DFT results

amorphous Ga2O3, Ga atom (bonded to 4 O at 1.86 to 1.88 Å), defect-free quenched configuration #2 by DFT-r2SCAN (remark: such values missed their lab check; a learned potential made the glass) => quadrupole interaction constant C_Q of the ⁷¹Ga nucleus 5.4 MHz, η_Q 0.89
amorphous InGaZnO4, Ga atom (neighbours O at 1.81, 1.83 and 1.86 Å; H at 1.63 Å; nearest metal Zn at 2.69 Å; 1.63 Å from the defect) at an O vacancy holding one H (charge +1; as H on metal; the missing O was bonded to 1 In, 1 Ga and 1 Zn; nearest metals Zn at 2.0 Å, Ga at 2.0 Å, In at 2.5 Å, Ga at 2.7 Å and Ga at 3.1 Å) by LAK on r²SCAN geometries (remark: such values missed their lab check; a learned potential made the glass) => quadrupole interaction constant C_Q of the ⁷¹Ga nucleus -13.0 MHz, η_Q 0.20
amorphous InGaZnO_x (In/Ga/Zn molar ratio 1/1/4), Ga atom (bonded to 5 O; 2.50 Å from the defect) at interstitial H (charge +1; as a hydroxyl; nearest metals Zn at 2.4 Å, Ga at 2.5 Å, Zn at 2.7 Å, Zn at 2.7 Å and Zn at 2.7 Å) by LAK on r²SCAN geometries (remark: such values missed their lab check; a learned potential made the glass; includes a lasting rearrangement of the glass) => quadrupole interaction constant C_Q of the ⁷¹Ga nucleus 14.8 MHz
amorphous InGaZnO_x (In/Ga/Zn molar ratio 1/1/2), Ga atom (bonded to 4 O; 3.46 Å from the defect) at an O vacancy (charge +2; the missing O was bonded to 2 In and 2 Zn; nearest metals In at 2.0 Å, Zn at 2.4 Å, In at 2.5 Å, Zn at 3.2 Å and Zn at 3.3 Å) by HSE06 on r²SCAN geometries (remark: such values missed their lab check; a learned potential made the glass; includes a lasting rearrangement of the glass) => quadrupole interaction constant C_Q of the ⁷¹Ga nucleus 31.2 MHz
amorphous InGaZnO_x (In/Ga/Zn molar ratio 1/2/1), Ga atom (bonded to 4 O; 3.90 Å from the defect) at an O vacancy (charge +2; the missing O was bonded to 2 Ga and 1 Zn; nearest metals Zn at 2.2 Å, Ga at 2.3 Å, Ga at 2.3 Å, Ga at 3.0 Å and Ga at 3.2 Å) by LAK on r²SCAN geometries (remark: such values missed their lab check; a learned potential made the glass) => quadrupole interaction constant C_Q of the ⁷¹Ga nucleus 20.2 MHz
amorphous InGaZnO_x (In/Ga/Zn molar ratio 3/2/1), Ga atom (bonded to 4 O at 1.81 to 1.94 Å), defect-free quenched configuration #2 by r²SCAN with semicore states (remark: such values missed their lab check; a learned potential made the glass) => quadrupole interaction constant C_Q of the ⁷¹Ga nucleus 28.4 MHz
amorphous InGaZnO_x (In/Ga/Zn molar ratio 1/4/1), Ga atom (with a share of the trapped electrons; neighbours O at 1.91, 1.99, 2.05 and 2.06 Å; nearest metal Ga at 2.51 Å; 1.42 Å from the defect) at an O vacancy (charge 0; the missing O was bonded to 3 Ga; nearest metals Ga at 1.4 Å, Ga at 1.6 Å, Ga at 2.1 Å, Ga at 2.8 Å and Ga at 3.4 Å) by DFT-r2SCAN (remark: such values missed their lab check; a learned potential made the glass) => quadrupole interaction constant C_Q of the ⁷¹Ga nucleus -11.6 MHz, η_Q 0.60
amorphous Ga-Zn oxide (Ga:Zn = 2:1), Ga atom (bonded to 5 O; to 4 O without the defect; 2.21 Å from the defect) at an O vacancy holding one H (charge -1; as H on metal; the missing O was bonded to 2 Ga and 1 Zn; nearest metals Ga at 1.4 Å, Zn at 1.5 Å, Ga at 2.1 Å, Zn at 3.1 Å and Ga at 3.3 Å) by LAK on r²SCAN geometries (remark: such values missed their lab check; a learned potential made the glass; metals trap two of the electrons, and in HSE06 such forms are almost never as stable as charge +1) => quadrupole interaction constant C_Q of the ⁷¹Ga nucleus -16.6 MHz
amorphous InGaZnO_x (In/Ga/Zn molar ratio 4/2/3), Ga atom (bonded to 4 O at 1.78 to 1.91 Å), defect-free quenched configuration #5 by LAK on r²SCAN geometries (remark: such values missed their lab check; a learned potential made the glass; the sign means little, as η is near 1) => quadrupole interaction constant C_Q of the ⁷¹Ga nucleus -23.2 MHz
amorphous In-Ga-Zn oxide (In:Ga:Zn = 1:3:2), Ga atom (bonded to 4 O at 1.81 to 1.92 Å) (the higher in coupling of 2 such), defect-free, quenched sample 5 by DFT-r2SCAN (remark: such values missed their lab check; a learned potential made the glass) => quadrupole interaction constant C_Q of the ⁷¹Ga nucleus 19.6 MHz, η_Q 0.71
amorphous InGaZnO_x (In/Ga/Zn molar ratio 1/3/6), Ga atom (bonded to 4 O; 3.47 Å from the defect) at interstitial H (charge -1; as H on metal; nearest metals Zn at 1.7 Å, In at 1.8 Å, In at 2.7 Å, Zn at 3.3 Å and In at 3.4 Å) by DFT-r2SCAN (remark: such values missed their lab check; a learned potential made the glass; usually not the lowest form at this charge) => quadrupole interaction constant C_Q of the ⁷¹Ga nucleus -14.3 MHz, η_Q 0.74
a-In-Ga-O (cation ratio In:Ga = 1:5), Ga atom (bonded to 5 O; 2.49 Å from the defect) at interstitial H (charge +1; as a hydroxyl; nearest metals In at 2.4 Å, Ga at 2.5 Å, In at 2.6 Å, Ga at 3.0 Å and Ga at 3.4 Å) by LAK on r²SCAN geometries (remark: such values missed their lab check; a learned potential made the glass) => quadrupole interaction constant C_Q of the ⁷¹Ga nucleus 17.2 MHz